Task: estimate the LDA result for the (11-20) surface of wurtzite BeSe (space group P63mc) (3.7 Å film).
Answer: electron affinity 3.04 eV

Q: What does PBEsol+D3(BJ) give for the (0 1 0) surface of indium aluminum phosphide In$_{2}$AlP$_{3}$ (space group Cc, No. 9) (10.5 Å film)?
A: The electron affinity is 3.91 eV.

Task: estimate the r2SCAN result for a two-dimensional (2D) nanosheet of Mo1 Se1 Te1 (space group P$\bar{3}$m1, No. 164) (1 layer) (remark: doubtful).
Answer: electron affinity 4.29 eV

Task: estimate the PBEsol result for the (1 1 1) surface of cubic Ag$_{2}$O (13.6 Å film).
Answer: electron affinity 4.65 eV

Q: What does PBE give for the (1 1 0) surface of lithium gallium sulfide LiGaS$_{2}$ (space group I$\bar{4}$2d, No. 122) (4.0 Å film)?
A: The electron affinity is 3.35 eV.

Q: What does PBEsol+D3(BJ) give for a sheet of CuGaBr4 (space group P2/m) (1 layer)?
A: The electron affinity is 4.49 eV.

Task: estimate the PBEsol result for the (11$\bar{2}$0) surface of ordered ZnSe$_{0.5}$Te$_{0.5}$ (space group P3m1, No. 156) (6.2 Å film).
Answer: electron affinity 3.52 eV

Q: What does HSE06@PBE give for the (0 0 1) surface of Au1 I1 Te1 (space group P2$_{1}$/c, No. 14) (14.3 Å film)?
A: The electron affinity is 4.76 eV.